First-principles data

DFT (r2SCAN) predicts that trigonal Mg2CaS3 [P-3m1] has an electron effective mass m* of 0.49 mₑ.